Formula & System & Method & Result \\
\hline
bare CoSi2(111), ending in a Si-Co-Si trilayer & reaction C4H9S* → C4H9* + S* at a full inhibitor layer of butanethiol (bound by BuSH → C4H9S* + H*; 3.6 per nm²), 1.10 nm² cell & r²SCAN+rVV10 & Bader charge on the reacting Co atom in the transition state -1.14 e; Bader charge on the reacting C atom in the transition state -0.12 e; Bader charge on the reacting S atom in the transition state -0.87 e \\
clean Co(0001) surface & reaction Ru(acac)2(CO)2 → Ru(acac)2(CO)* + CO* (Ru(acac)2(CO)2 = bis(acetylacetonato)dicarbonylruthenium), slab cell with a surface area of 1.47 nm² & r²SCAN+rVV10 & Bader charge on the reacting Co atom in the transition state 0.05 e; Bader charge on the reacting Ru atom in the transition state 1.10 e; Bader charge on the reacting C atom in the transition state 0.69 e \\
wurtzite-type CoO(0001) surface with a bridging OH coverage of 5.7 nm⁻² (model of the native oxide of Co) & reaction Mo(cht)(CO)3 → C10H7MoO3* + H* (by C-H scission, and then H2O leaves to the gas, taking the surface's OH with it; Mo(cht)(CO)3 = tricarbonyl(cycloheptatriene)molybdenum), slab cell with a surface area of 1.40 nm² & r²SCAN+rVV10 & Bader charge on the reacting Co atom in the transition state 1.23 e; Bader charge on the reacting O atom in the transition state -1.22 e; Bader charge on the reacting C atom in the transition state -0.45 e; Bader charge on the reacting H atom in the transition state 0.43 e \\